Crystal, Symmetry, System, Functional, "Near-Fermi-level density of states (DOS, window half-width ≈ 0.4 eV) [states/eV per atom]"
Pt10Tl2AsP, Pmmm, uniaxial strain ε = -0.8% along [100], revPBE, 0.243
Li6In5Al, P3m1, under 5 GPa, LDA, 0.144